{"formula": "NbMo5", "sg": "Cmmm", "case": "-1% biaxial strain in the (001) plane", "xc": "DFT (PBEsol)", "volume per atom [Å3/atom]": 15.5}
{"formula": "SnSSe", "sg": "P2/m, monoclinic", "case": "uniaxial [001] strain of +3%", "xc": "PBE+D3", "lowest ω_opt(Γ) (< 0 if imaginary) [1/cm]": 63.83}
{"formula": "SnCoNi2", "sg": "Fm-3m, cubic", "xc": "rSCAN", "ΔE_f [eV/atom]": 0.04}
{"formula": "bct Sn", "sg": "I4/mmm, tetragonal", "case": "biaxially strained by +1.2% in the (110) plane", "xc": "PET-OMat-S (machine-learned potential)", "ΔE vs. the undeformed cell [meV per atom]": 0.932, "mean in-plane normal stress in the tension-positive convention [GPa]": 0.423}
{"formula": "SnHfO4", "sg": "P-4m2, tetragonal", "xc": "GW (G0W0@PBE)", "theoretical minimum direct band gap [eV]": 3.353}
{"formula": "Pb3C2Ge", "sg": "Imm2, orthorhombic", "xc": "PET-OMat-S (machine-learned potential)", "bulk modulus K [GPa]": 60}
{"formula": "SnPbCl4", "case": "freestanding sheet, ε_xx = +4%, other strain components zero, x ∥ shortest lattice vector", "xc": "DFT (PBE)", "electron affinity χ [eV]": 4.40}
{"formula": "GeSi5C6", "sg": "P3m1", "xc": "r2SCAN meta-GGA", "ΔE_f [eV/atom]": -0.24}